{"compound": "*CH3C + *O → *CH2C + *OH on Co(0001)", "method": "rev-vdW-DF2", "remark": "not checked against measurements", "surface reaction energy ΔE, each adsorbate in its own cell [eV]": 0.47}
{"compound": "BN* + * → B* + N* on Ru(0001), with * a surface site", "method": "rev-vdW-DF2", "remark": "not checked against measurements", "surface reaction energy ΔE, each adsorbate in its own cell [eV]": -0.36}